Simulation summary

| formula | space group | functional | remark | total magnetic moment per atom [Bohr magnetons per atom] |
|---|---|---|---|---|
| LiLaZn12 | Fm-3c | r2SCAN meta-GGA | - | 0.00 |
| tetragonal zinc vanadium nitride ZnVN$_{2}$ | I-42d | r2SCAN meta-GGA | - | 0.25 |
| cubic aluminum hafnium nitride AlHf$_{5}$N$_{8}$ | F-43m | r2SCAN meta-GGA | the magnetic order is undecided | 0.07 |
| triclinic S2 Sc2 Se3 Te2 Y2 | P-1 | r2SCANh | - | 0.00 |